1. Hf2OBr5 in I4/mmm: SevenNet-l3i5 (machine-learned potential) bulk modulus 45 GPa
2. Zr2Ta2C3 in C2/m: MACE-MPA-0 (machine-learned potential) bulk modulus 223 GPa